Calculated properties

Li₂H₆SO₃ in No. 38
functional: RPA@r2SCAN
energy of formation: -1.12 eV/atom

HfVS2Se2 in Cm, neutral Hf interstitial, 36-atom cell, from the pure elements
functional: rVV10
defect formation energy: -2.62 eV

Mg₃Pt₃Zn₂ in No. 193
functional: DFT-LDA
density of states within about 0.4 eV of the Fermi level: 0.352 states/eV per atom

HfRh₃Ge₂ in No. 194, (10-10) surface plane, 11.0 Å thick
functional: GGA-PBEsol
work function: 4.69 eV

K₅PdO₂Br in No. 123, neutral palladium-on-bromine antisite (PdBr), simulation box of 36 atoms
functional: r2SCAN+rVV10
net spin moment of the cell: 1 μB
largest spin moment on one atom: 0.119 μB

In3Al3P5As in P1, Pb substituting for In (site 2 of 3), 1 in 6
functional: AM05
remark: doubtful: it includes the strain energy of another functional's geometry
substitution energy: 1.44 eV

AgBGeO₄ in No. 82, (100) surface plane, 4.9 Å thick
functional: MACE-MPA-0+D3(BJ) (machine-learned potential)
surface energy: 0.54 J/m2

CsHSe in No. 11, (100) surface plane, 9.5 Å thick
functional: HSE
calculated band gap: 3.49 eV

SrRu2IrGa4 in R-3m
functional: r²SCAN
density of states within about 0.4 eV of the Fermi level: 0.488 states/eV per atom

La4SnSe3 in I4/mmm, (100) surface, 12.3 Å film
functional: HISS
calculated band gap: 0.00 eV

Ti₄InGeC₂ in No. 187, (11-20) surface plane, 7.7 Å thick
functional: GGA-PBEsol
surface energy: 2.49 J/m2

PtAu₂Zn in No. 99
functional: GGA-PBEsol
energy of formation: -0.22 eV/atom

Sr₃CoC₃PN₂ in No. 6
functional: HSE
hole mass (harmonic mean over directions): 2.419 m_e

Cd2Zn6S5Se3 in P3m1, neutral S vacancy (site 5 of 5), 48-atom cell, from the pure elements
functional: r2SCAN+SOC
remark: doubtful: it includes the strain energy of another functional's geometry
defect formation energy: 4.03 eV

CoAl₁₁ in No. 164, nickel replacing cobalt (NiCo), site fraction 1/4
functional: GGA-PBEsol
lattice constant a: 2.824 Å
lattice constant c: 26.94 Å
mean distance from the doped site to its 6 nearest neighbours: 2.427 Å
change in volume per atom: 0.114 %

PdAg₅Sn₂ in No. 156, (11-20) surface plane, 7.7 Å thick
functional: HSE
remark: doubtful
density of states within about 0.2 eV of the Fermi level: 0.279 states/eV per atom

Co₂PtSi₂ in No. 127, (100) surface plane, 16.5 Å thick
functional: GGA-PBEsol
remark: doubtful: a missing or small moment may come from starting with too little spin, or none
density of states within about 0.2 eV of the Fermi level: 0.708 states/eV per atom

EuTaO₄ in No. 15, neutral europium self-interstitial (Euᵢ), simulation box of 24 atoms
functional: HSE
net spin moment of the cell: 33 μB
largest spin moment on one atom: 6.583 μB

Ba₂Ir₃O₉ in No. 197
functional: DFT-LDA
density of states within about 0.4 eV of the Fermi level: 0.565 states/eV per atom

HfTaNb₄B₈ in No. 12
functional: r²SCAN
energy of formation: -0.88 eV/atom

wolframite InNbO₄, lithium replacing indium (LiIn), site fraction 1/8
functional: GGA-PBEsol
remark: doubtful: the cell isn't fully relaxed
net spin moment of the cell: 1.986 μB
largest spin moment on one atom: 0.129 μB

Cd₃Hg₂STe₄ in No. 1, indium replacing cadmium (InCd) (next to 4 Te), site fraction 1/9
functional: GGA-PBEsol
remark: doubtful
substitution energy: 0.63 eV

LiAgMn₂Zr₂S₈ in No. 44
functional: r²SCAN
remark: not the ground state
calculated band gap: 0.00 eV

Ir₂InO₆ in No. 162, (11-20) surface plane, 5.1 Å thick
functional: GGA-PBEsol
net moment: 0.11 μB/atom

ScPd₂Ga in No. 194
functional: GGA-PBEsol
lowest optical phonon at the zone centre (negative if imaginary): 65.20 cm⁻¹

MgB₂F₈ in No. 12, neutral fluorine vacancy (VF) (site 1 of 3), 33-atom supercell, referenced to the pure elements
functional: HSE06+D3(BJ)
remark: doubtful: it includes the strain energy of another functional's geometry
defect formation energy: 6.81 eV

GeSi₃ in No. 6, arsenic replacing germanium (AsGe) (next to 4 Si), site fraction 1/8
functional: GGA-PBEsol
substitution energy: 0.28 eV

BeZnCd4Te6 in Cm
functional: HSE
energy of formation: -0.56 eV/atom

CsMo3S3 in P63/m, Sb substituting for Mo, 1 in 12
functional: PET-OMat-S+D3(BJ) (machine-learned potential)
substitution energy: 3.48 eV

Ti₃Cu₆Al in No. 38
functional: GGA-PBEsol
density of states within about 0.4 eV of the Fermi level: 0.656 states/eV per atom
spin polarisation near the Fermi level: 2.79 %
largest spin moment on one atom: 0.382 μB

Hf₆Zr₂Ti₂Se₁₉Cl, isolated sheet
functional: HSE
density of states within about 0.4 eV of the Fermi level: 0.226 states/eV per atom

RhCu₆Ag₂ in No. 44
functional: r²SCAN
density: 9.904 g/cm³
mean distance to the nearest neighbour: 2.530 Å
lattice constant a: 3.799 Å
lattice constant b: 7.861 Å
lattice constant c: 7.860 Å
mean distance from Cu to its 12 nearest neighbours: 2.628 Å